Relaxed structures from a DFT study of the gas-phase abstraction MoO2(acac)2 + CH3 → MoO2(CH3C(O)CHC(CH2)O)(acac) + CH4; acac: acetylacetonate

They can include metastable forms and fragments. Learned potentials proposed many of the starting structures.

The reactants' complex (11 C, 17 H, 1 Mo and 6 O atoms, doublet), relaxed in ωB97X-D3(BJ):
35
pbc="F F F"
Mo -1.607 1.119 0.485
C 0.195 -0.413 -3.377
H -0.386 0.175 -4.104
H 0.385 -1.414 -3.784
H 1.148 0.114 -3.218
C -0.562 -0.448 -2.072
O -0.769 0.66 -1.516
C -1.011 -1.691 -1.552
H -0.784 -2.601 -2.105
C -1.798 -1.793 -0.415
C -2.336 -3.118 0.048
H -1.969 -3.303 1.069
H -3.434 -3.06 0.099
H -2.038 -3.941 -0.614
O -2.149 -0.801 0.333
C 2.625 -0.43 1.04
H 2.52 -0.778 2.08
H 2.494 -1.306 0.387
H 3.626 -0.004 0.894
C 1.521 0.557 0.754
O 0.347 0.125 0.859
C 1.841 1.894 0.397
H 2.891 2.177 0.324
C 0.883 2.873 0.185
C 1.278 4.288 -0.137
H 0.847 4.961 0.621
H 0.84 4.566 -1.108
H 2.367 4.419 -0.169
O -0.395 2.693 0.243
O -2.952 1.829 -0.204
O -1.855 1.228 2.135
C -0.447 -2.149 3.105
H -0.985 -1.201 3.032
H 0.274 -2.412 2.328
H -0.604 -2.817 3.955
